[r²SCAN] MgGeO₃ (magnesium metagermanate) (Pnma, orthorhombic), at the lattice parameters of MgSiO₃: Debye temperature ΘD from the average sound velocity = 888.8 K